Formula; Space group; Case; Method; Result
InPOTeSe2; P1; -; HSE06; bulk modulus 16 GPa
Na2LiBi; P63/mmc; -; HSE06; volume 27.2 Å³/atom
VCu3; Pm-3m; -; PBEsol; "elastic constant C12 136.9 GPa; elastic constant C44 79.08 GPa; largest spin moment on one atom 2.081 μB; Poisson's ratio (Hill average) 0.351; longitudinal speed of sound in a polycrystal 5.227 km/s; transverse speed of sound in a polycrystal 2.504 km/s"
MgTiPtIr; F-43m; -; HSE06; calculated band gap 0.00 eV
Ir2Si3; P-3m1; cell parameters taken from Co2Si3; HSEsol; calculated band gap 0.00 eV
ScInW2N6; Pm; -; HSE06; lowest optical phonon at the zone centre (negative if imaginary) 57.60 cm⁻¹
CdGaPSe; R3m; -; GAM; volume 25.5 Å³/atom
AgTaO3; R-3c; -; r²SCAN+D3(BJ)-ATM; "mean electronic relative permittivity 5.938; long-wavelength refractive index (mean over directions) 2.437; birefringence (extraordinary less ordinary index) -0.004"